DFT results

| Crystal | Symmetry | Functional | Remark | Result |
|---|---|---|---|---|
| MgHgTe2 | Cm, No. 8 | LDA | - | hole effective mass (harmonic mean over directions) 0.207 m₀ |
| SrCaO2 | R-3m, No. 166 | AM05 | - | hole effective mass (harmonic mean over directions) 0.812 m₀; Voigt–Reuss–Hill shear modulus 67.86 GPa; E_Hill 166.2 GPa; elastic stiffness c11 187.9 GPa; elastic stiffness c12 56.70 GPa |
| CsRbIn2O4 | I-4 | r²SCAN+D4 | - | hole effective mass (harmonic mean over directions) 2.168 m₀; highest Γ-point phonon frequency of the simulation cell 677.3 1/cm |
| YPdP | F-43m, No. 216 | r2SCAN | - | hole effective mass (harmonic mean over directions) 0.153 m₀ |
| Pb2MgI6 | P-31m, No. 162 | SCAN+rVV10 | - | hole effective mass (harmonic mean over directions) 0.633 m₀ |
| Al3As2N | Cmc2_1, No. 36 | rMS-RPBEl | - | hole effective mass (harmonic mean over directions) 0.517 m₀ |
| InAlPSb | P222_1, No. 17 | LDA | - | hole effective mass (harmonic mean over directions) 0.120 m₀ |
| CaAs2N4 | Cc, No. 9 | r²SCAN+D4 | doubtful | hole effective mass (harmonic mean over directions) 1.277 m₀ |
| RbLiTe | P-6m2, No. 187 | r2SCAN | doubtful | hole effective mass (harmonic mean over directions) 0.837 m₀ |
| CaO3 | Aea2, No. 41 | PBEsol | - | hole effective mass (harmonic mean over directions) 1.929 m₀; Voigt–Reuss–Hill shear modulus 26.74 GPa; E_Hill 71.95 GPa; VRH Poisson's ratio 0.346; longitudinal sound velocity v_l (polycrystalline) 6.079 km/s |
| CsLiZrBr4Cl2 | C2 | SG4 | doubtful | hole effective mass (harmonic mean over directions) 7.254 m₀ |
| BaSO4 (barium sulphate) | I4_1/amd, No. 141 | EV93 | doubtful | hole effective mass (harmonic mean over directions) 5.868 m₀ |